DFT results

formula	space group	system	method	remark	result
PbFCl-type zirconium oxysulfide	-	neutral Vac_Zr center, 24-atom cell, from the pure elements	revPBE	doubtful: it includes the strain energy of another functional's geometry	E_f 9.86 eV
BaSnS2	P21/c	(010) surface, 6.2 Å film	r2SCAN meta-GGA	-	average distance from each atom to its closest neighbor 2.678 Å; film thickness measured between the outermost atomic centers 3.079 Å; shortest interatomic distance 2.526 Å
CoNiSi2	P2_1, #4	(001) slab, 13.4 Å film	revPBE	-	mean density of states in a window of roughly ±0.2 eV centred on E_F 0.496 states/eV per atom
Pt2Ni2SiGe3	Pm	Zn substituting for Pt (next to 5 Ge, 4 Ni and 1 Si), 1 in 8	DFT (PBEsol)	-	mean density of states in a window of roughly ±0.4 eV centred on E_F 0.339 states/eV per atom
orthorhombic lead hafnate	Pbam, #55	Sb_Pb center (4-fold site), 1 in 8	r²SCAN+rVV10	doubtful: it includes the strain energy of another functional's geometry	energy of substitution 2.33 eV
TaW3	Cmmm, #65	(010) slab, 9.0 Å film	vdW-DF-C09	doubtful: it includes the strain energy of another functional's geometry	surface energy per unit area 3.69 J m-2
LuNi2B2C (lutetium nickel borocarbide)	I4/mmm, #139	-	PET-OMat-S (machine-learned potential)	-	formation energy from the elements -0.54 eV per atom
Cu2Al3	P-3m1, #164	neutral Vac_Cu center, 30-atom cell	DFT (PBE)	-	mean outward relaxation of the nearest neighbours around the defect -0.066 Å; greatest distance moved by any host atom 0.157 Å